Computed values

crystal; space group; system; theory; oxygen interstitial migration energy along the most favorable pathway (machine-learning potential) [eV]
holmium scandium ruthenium silicide Ho2ScRu2Si3; Cmcm; ion: O, by: interstitial, directions: 1; a learned potential (on structures that it relaxed and DFT didn't); 0.83